Computed values

| Formula | System | Functional | Remark | Result |
|---|---|---|---|---|
| wurtzite AlN | substitutional Li impurity at the Al site neighboring a substitutional Li impurity at the Al site, charge -1, spin 1/2, about C1 symmetry, nucleus: Al with 4 N at 1.85 to 1.95 Å, 1.95 Å from the atom with the most spin | DD-PBE0 on HSE06 geometries | the ground state is unsure | e²qQ/h of ²⁷Al 11.5 MHz; ∫(ρ↑ − ρ↓) dV over the atom's Voronoi cell 0.003 electrons |
| alpha-Al2O3 | Ni in an interstitial position, charge +1, spin 1/2, about Ci symmetry, nucleus: Al with 6 O at 1.84 to 1.97 Å, 3.67 Å from the atom with the most spin, mean of 2 alike | HSE06 | - | e²qQ/h of ²⁷Al 2.07 MHz; η 0.82; ∫(ρ↑ − ρ↓) dV over the atom's Voronoi cell 0.001 electrons; p-orbital spin population in the atom's PAW sphere 0.001 electrons |